Calculated properties

| Compound | Symmetry | System | Method | Remark | Result |
|---|---|---|---|---|---|
| Ag$_{2}$Ba$_{2}$SeTeF$_{2}$ | P4mm, no. 99 | -1.5% (100) biaxial strain | DFT (PBEsol) | without LO-TO splitting | highest phonon wavenumber at q = 0 (without LO–TO splitting) 256 1/cm |
| NbVPd2 | P4/mmm | - | r²SCAN+SOC | doubtful | Fermi-surface average of v$_{F}$ 4.076 10⁵ m/s |